Computed values

amorphous InGaZnO4, O atom (bonded to 1 Ga and 2 Zn at 1.81 to 1.93 Å), defect-free, quenched sample 1 by r2SCAN (remark: such values missed their lab check; a learned potential made the glass; the sign means little, as η is near 1) → ¹⁷O NMR quadrupolar coupling parameter C_Q 3.90 MHz, asymmetry parameter η of the electric field gradient tensor 0.90